Simulation summary

crystal; symmetry; functional; result
AlNaTe2; I-42d; optPBE-vdW; conduction-band effective mass 0.21 m0
bixbyite Ni2O3; -; HISS; total magnetic moment per atom 0.40 μB/atom